First-principles data

When PdNiGe (P4/nmm) is calculated with AM05, the ΔE_f is -0.52 eV/atom.
We ran LDA on Pb₄GeSn₃ (P2, no. 3) (remark: without LO-TO splitting) and found that its ω_max(Γ) is 195 cm^-1.
We ran PET-OMat-S (machine-learned potential) on Ti₆IrSb (Pm3̄, no. 200) and found that its G_H is 48.50 GPa, its aggregate Young's modulus Y (VRH) is 130.2 GPa, its frequency of the highest optical mode at Γ in the computed cell is 321.8 cm^-1, its excess enthalpy over a mechanical mixture of Pm3̄n Ti₃Ir and Pm3̄n Ti₃Sb is 10.30 meV per atom, its VRH Poisson's ratio is 0.343 and its longitudinal wave speed c_L in a polycrystal is 5.209 km/s.
We ran LDA on 3R-WSe₂ (+0.5% equibiaxial strain in (0001)) and found that its E_strain is 0.683 meV per atom and its mean in-plane normal stress in the tension-positive convention is 1.191 GPa.
When Zn₂Sc₃InO₈ (R3̄m, no. 166) is calculated with MACE-MPA-0 (machine-learned potential), the elastic stiffness coefficient c44 is 55.12 GPa, the VRH Poisson's ratio is 0.312, the longitudinal wave speed c_L in a polycrystal is 6.976 km/s, the S-wave velocity of the polycrystalline material is 3.643 km/s and the Debye temperature from elastic constants is 523.0 K.
When Al3P2As (I-4m2) (at 2 GPa) is calculated with HSE06, the calculated E_gap is 2.14 eV.
When CoSnSi (P2₁/m, no. 11) is calculated with PBEsol, the mean atomic volume is 15.5 Å^3/atom.
When ZnHgSTe (Pmm2, no. 25) is calculated with PBEsol, the ΔE_f is -0.36 eV/atom.